First-principles data

DFT (PBEsol) gives PtNi<sub>2</sub>Cu<sub>3</sub> intermetallic (space group P-6m2, hexagonal) a density of electronic states g(E) within roughly 0.2 eV on either side of the Fermi level of 0.784 states/eV per atom, a Hill shear modulus of 79.12 GPa, an isotropic Young's modulus in the Voigt–Reuss–Hill (VRH) scheme of 210.5 GPa, a C11 of 358.8 GPa, a C12 of 164.4 GPa and a C13 of 119.7 GPa.
DFT (PBEsol) predicts that the (010) face of Sc<sub>3</sub>GeTe<sub>2</sub> (space group C2/c, monoclinic) (6.0 Å thick layer) has a density of electronic states g(E) within roughly 0.2 eV on either side of the Fermi level of 0.594 states/eV per atom.
DFT (r2SCAN) gives a substitutional antimony impurity at the lead site (Sb<sub>Pb</sub>) (site 2 of 4) in Pb<sub>7</sub>HgTe<sub>8</sub> (lead mercury telluride) (space group Pmmm, orthorhombic) (substituted fraction x = 1/14) a unit cell dimension a of 4.554 angstrom, a cell length b of 6.456 angstrom, a unit-cell edge length c of 18.50 angstrom, an average distance from the impurity site to the 6 nearest atoms of 3.124 angstrom and a lattice volume change on a per-atom basis of -0.291 %.
WC gives Cd2SnGeAs4 (space group P-42m) a density of electronic states g(E) within roughly 0.4 eV on either side of the Fermi level of 0.198 states/eV per atom.